formula	space group	theory	result
AuGeN	P6$_3$cm	r2SCAN meta-GGA	ρ 9.36 g/cm³; signed distance to the hull of all other phases (positive above) 189 meV/atom; E$_{coh}$ per atom 3.94 eV/atom; total DOS at the Fermi energy 0.16 per eV per atom
AlIn$_4$N$_5$	P3m1	r2SCAN meta-GGA	volume per atom 14.5 Å^3/atom